| compound | system | theory | remark | stable charge with the Fermi level at the VBM of amorphous In3GaZn2O8 [e] | stable charge with the Fermi level at the CBM of amorphous In3GaZn2O8 [e] |
|---|---|---|---|---|---|
| regular O atom (as a self-trapping site) near the interface of amorphous HfO2 on amorphous In3GaZn2O8 | a-In3GaZn2O8 side, 1.3 Å from interface 1, local coordination 1 Hf + 2 In | HSE06 | one site in one model; shallow levels aren't counted | 2 | 0.00 |